First-principles data

Calculations on the gas-phase dissociative electron attachment e⁻ + Si(nPr)Cl → Si(nPr)⁻ + Cl with ωB97M-V//ωB97X-D3(BJ) (remark: not checked against measurements) yield a 0 K thermochemical limit for the reaction of 3.87 eV.
Calculations on the Hf_Cu defect 1.0 Å beneath the Al-terminated (001) surface of θ-CuAl$_2$ with RPBE on rescaled rev-vdW-DF2 geometries (remark: the same calculation in rev-vdW-DF2 missed its lab check on pure metals; a whole plane shifted sideways, so it may depend on the slab's size; reference state: a host atom moved far off its site; reference state: metastable, as a structure with a displaced host atom lies lower) yield a segregation energy relative to the equivalent site 3.5 Å below the surface (negative if this site is favored) of -0.76 eV.